* Zn4Ga2O7 (P63/mmc, No. 194): hybrid DFT (HSE06) scattering efficiency of the strongest Raman line above 50 cm⁻¹ in HSE06 5.8 10⁻⁹ per cm and steradian, scattering efficiency of all the Raman lines above 50 cm⁻¹, longitudinal ones aside, in HSE06 22.2 10⁻⁹ per cm and steradian, share of the strongest Raman line in the spectrum's area, in HSE06 26 %, highest vibration at Γ, without the longitudinal shift, in HSE06 663 cm⁻¹
* Pr2O2S (praseodymium oxysulphide) (P-3m1, No. 164): hybrid DFT (HSE06) scattering efficiency of the strongest Raman line above 50 cm⁻¹ in HSE06 168.2 10⁻⁹ per cm and steradian, scattering efficiency of all the Raman lines above 50 cm⁻¹, longitudinal ones aside, in HSE06 453.3 10⁻⁹ per cm and steradian, share of the strongest Raman line in the spectrum's area, in HSE06 37 %, highest vibration at Γ, without the longitudinal shift, in HSE06 424 cm⁻¹